Compound  Space group  Case  Theory  Remark  Result  measured
CdSiN2  P3m1  -  SevenNet-l3i5 (machine-learned potential)  -  elastic constant C44 44.28 GPa; Poisson's ratio (Hill average) 0.322; longitudinal speed of sound in a polycrystal 6.121 km/s; transverse speed of sound in a polycrystal 3.135 km/s; elastic Debye temperature 452.5 K  -
GaInSb2  P3m1, No. 156  -1% (0001) biaxial strain  r2SCAN+rVV10  -  calculated band gap 0.0 eV  unstrained Ga0.5In0.5Sb (alloy, F-43m): band gap = 0.34 eV
CSi5  P3m1, No. 156  -  DFT-PBE  -  volume 17 Å³/atom  -
SSnTe  R3m, No. 160  using the ReSTe cell parameters  PBE+D3(BJ)  -  calculated band gap 0.0 eV  -
InGaPAs  Pmm2  +1% biaxial strain in the (100) plane  PBE+D3(BJ)  -  volume 25 Å³/atom  -
Co7Mo4Ti2  R3m, No. 160  -  DFT-PBEsol  -  density 9.270 g/cm³; mean distance to the nearest neighbour 2.441 Å; lattice constant a 4.700 Å; lattice constant c 25.06 Å; mean distance from the Ti site to its first shell of neighbours 2.770 Å  -
AlC  P63/mmc  -  rev-vdW-DF2  -  volume 12 Å³/atom  -
TaNb3O8  C2/m  -  DFT-PBEsol  -  shortest distance from O to its first shell of neighbours 2.000 Å; longest distance from O to its first shell of neighbours 2.069 Å  -
CoCsF5K  Cmcm, No. 63  -  PBE+U  -  net magnetic moment 0.0 μB/atom  -
GaN2Sc  P3m1, No. 156  -  DFT-HSE06  -  calculated band gap 3.5 eV  -
MoReS4  R3m, No. 160  -  rev-vdW-DF2  -  formation energy -0.7 eV/atom  -
Si4TaTi3  Pmmm, No. 47  uniaxial strain ε = +1.6% along [100]  DFT-PBE  -  density of states within about 0.2 eV of the Fermi level 0.592 states/eV per atom  -
MgZr2N3Cl  P4/mmm  -  PET-OMAD-S (machine-learned potential)  -  elastic constant C44 43.06 GPa; Poisson's ratio (Hill average) 0.258  -
rutile niobium dioxide  -  -  DFT-PBE  -  bulk modulus 235 GPa  NbO2 (tetragonal, I41/a): bulk modulus = 235.42 GPa (296 K, adiabatic, Hill average from single-crystal constants, ultrasonic pulse)
Cd2SSe3Sn2  Pm, No. 6  at 2 GPa  SCAN  -  density of states within about 0.2 eV of the Fermi level 0.102 states/eV per atom  -
α-tungsten  -  -  rSCAN  -  bulk modulus 331 GPa  bulk modulus = 299 GPa (single crystal, from elastic constants)
AsIn7P6  R3m, No. 160  +1.6% (0001) biaxial strain  DFT-PBEsol  -  energy relative to the unstrained cell 5.345 meV/atom; mean in-plane stress, positive in tension 2.049 GPa  -
Cd4MgO5  Cm, No. 8  at 5 GPa  DFT-PBEsol  doubtful: the gap is so narrow that the bands may be crossed or inverted  calculated band gap 0.1 eV  -
Mo3Se8Sn  -  two-dimensional (2D) nanosheet  DFT-r2SCAN  -  density of states within about 0.2 eV of the Fermi level 0.287 states/eV per atom  -
O6Pb2SnZr  Cm, No. 8  -  vdW-DF2  -  mean electron effective mass 0.45 m_e  -
Ir2Cu  I4/mcm  -  MACE-MPA-0 (machine-learned potential)  -  formation energy 0.4 eV/atom  -
AlAs5Ga4  Cm, No. 8  uniaxial strain ε = -2% along [010]  PET-MAD-S 1.6+D3(BJ) (machine-learned potential)  -  volume 22 Å³/atom  -
Ge4N8SiSn  Pm, No. 6  uniaxial strain ε = -1.6% along [100]  DFT-PBEsol  -  calculated smallest direct gap 1.931 eV  -
FeGa4La2Ni  Amm2, No. 38  -  WC  -  net magnetic moment 0.2 μB/atom  -
MoS2  -  sheet  DFT-PBEsol  -  mean distance to the nearest neighbour 2.393 Å; height between the outermost atoms 3.119 Å; lattice constant a 3.144 Å; mean distance from the S site to its 3 nearest neighbours 2.393 Å  -
Ca2HgSb  Fm-3m, No. 225  +2% (111) biaxial strain  DFT-PBEsol  doubtful  energy relative to the unstrained cell 4.548 meV/atom  -
GeS2Se2Sn  -  two-dimensional (2D) nanosheet, uniaxial strain of +1% parallel to the shortest primitive vector  DFT-r2SCAN  -  electron affinity 5.7 eV  -
zinc-blende AlP  F-43m  +1.6% biaxial strain in the (001) plane  DFT-r2SCAN  -  mean electron effective mass 0.34 m_e  -
CuF4LiMn  Imma, No. 74  -  PBE+U  -  largest spin moment on one atom 4.670 μB  -
PdZnP4  Pc  -3% uniaxial strain along [001]  HSE06@PBE  -  calculated smallest direct gap 1.335 eV  -
AuP2SbSe6  C2, No. 5  -  MACE-MPA-0+D3(BJ) (machine-learned potential)  without LO-TO splitting  highest zone-center phonon frequency 425 cm-1  -
antiperovskite CdNNi3  -  -  SevenNet-0 (machine-learned potential)  -  formation energy -0.1 eV/atom  -